First-principles data

| compound | symmetry | method | lightness (L*) | redness (a*) | b* coordinate in CIELAB colour space | CIE 1976 a,b chroma |
|---|---|---|---|---|---|---|
| Ga4Ir3MgCa2 | P-4m2 | r2SCAN | 82 | 0.00 | 3 | 3 |
| W2Ru3Ir3 | Pm | r2SCAN | 82 | -1 | -1 | 2 |
| SnNbHf | P4/nmm | r2SCAN | 77 | -1 | -1 | 2 |
| MgCuAuIn | F-43m | r2SCAN | 88 | -1 | -5 | 5 |
| Sn3Ir2RhLa3 | P-62m | r2SCAN | 76 | 1 | 0.00 | 1 |
| Zn4Mg4Ba5 | I4/m | r2SCAN | 80 | 4 | 1 | 5 |
| Al3Dy | R-3m | r2SCAN | 81 | 0.00 | -3 | 3 |
| Sn4Ga3PdBa2 | P-4m2 | r2SCAN | 79 | 1 | -2 | 2 |
| PtSrN | P4/mmm | r2SCAN | 74 | -1 | -1 | 2 |
| In3Rh2Zr3 | P-62m | r2SCAN | 79 | 2 | 4 | 5 |
| Pd2RuNb | Pmma | r2SCAN | 84 | 0.00 | 1 | 1 |
| Nb6GaGe | Pm-3 | r2SCAN | 80 | 0.00 | 3 | 3 |
| CuNiZr4 | I422 | r2SCAN | 82 | 3 | 3 | 4 |
| Ga4Cu3Zr2 | Cmce | r2SCAN | 76 | 3 | 4 | 5 |
| Sr2CaAg2Al7 | R-3m | r2SCAN | 81 | 1 | 1 | 1 |
| Sr2AgGaN | P21/m | r2SCAN | 68 | 7 | 8 | 11 |
| Mg2BaGe2 | P4/nmm | r2SCAN | 69 | -2 | -11 | 11 |
| GaAuY2 | P4/mmm | r2SCAN | 80 | 0.00 | 8 | 8 |
| Au2Cu2PtPd2 | C2/m | r2SCAN | 83 | 1 | 5 | 5 |
| Sc3RuIn3Ge2 | P-62m | r2SCAN | 76 | 0.00 | -3 | 3 |
| PtPdNiCo | I-4m2 | r2SCAN | 87 | -1 | 2 | 2 |
| HfTi5Mn4 | P4/mmm | r2SCAN | 75 | 1 | -1 | 1 |
| AmLi4As2 | R-3m | r2SCAN | 59 | -4 | -8 | 9 |
| β-silver(I) telluride | P2_1/c | r2SCAN | 71 | 0.00 | -3 | 3 |